Calculated properties

We ran HSE06@PBE on N incorporated on the O sublattice (3-fold site) in Al2Rb2As2O7 (space group Imm2) (14.3% N) and found that its calculated HOMO-LUMO energy gap ΔE_HL is 2.409 eV and its net μ_spin per cell is 1 μB.

We ran rev-vdW-DF2 on a neutral Mo vacancy (next to 6 Se) in MoSeTe (space group P-6m2) (24-atom cell) (remark: doubtful: the moment doesn't fit the electron count, so bands are partly filled on this k-mesh) and found that its calculated HOMO-LUMO energy gap ΔE_HL is 0.000 eV.

We ran rev-vdW-DF2 on BiSb3Se6 (space group Cm) and found that its calculated HOMO-LUMO energy gap ΔE_HL is 0.109 eV.

We ran DFT-LDA on In2Ga2Se3Te (space group P3m1) and found that its calculated HOMO-LUMO energy gap ΔE_HL is 0.000 eV.